Calculated properties

r²SCAN run on Pd4CuAs2 in P4/mmm finished: reflectance (450 nm) = 47 %, reflectance (550 nm) = 49 %, reflectance (633 nm) = 55 %, reflectance (650 nm) = 56 %
r²SCAN run on Pd6Au5Zn in Cmmm, #65 finished: reflectance (450 nm) = 53 %, reflectance (550 nm) = 61 %, reflectance (633 nm) = 65 %, reflectance (650 nm) = 65 %
r²SCAN run on ScPd2Cu2 in C2/m finished: reflectance (450 nm) = 50 %, reflectance (550 nm) = 50 %, reflectance (633 nm) = 49 %, reflectance (650 nm) = 50 %
r²SCAN run on SrP5 in Pnma, #62 finished: reflectance (450 nm) = 38 %, reflectance (550 nm) = 36 %, reflectance (633 nm) = 37 %, reflectance (650 nm) = 38 %
r²SCAN run on NiRu4Ir in Amm2, #38 finished: reflectance (450 nm) = 72 %, reflectance (550 nm) = 71 %, reflectance (633 nm) = 70 %, reflectance (650 nm) = 70 %
r2SCAN+rVV10 run on Ca2Y3Se6 in C2/m finished: reflectance (450 nm) = 21 %, reflectance (550 nm) = 16 %, reflectance (633 nm) = 14 %, reflectance (650 nm) = 13 %
r²SCAN run on YRh2Zn2 in P4/mbm, #127 finished: reflectance (450 nm) = 53 %, reflectance (550 nm) = 53 %, reflectance (633 nm) = 54 %, reflectance (650 nm) = 55 %
r²SCAN run on Nb2V3Rh in P63/mmc finished: reflectance (450 nm) = 59 %, reflectance (550 nm) = 62 %, reflectance (633 nm) = 61 %, reflectance (650 nm) = 61 %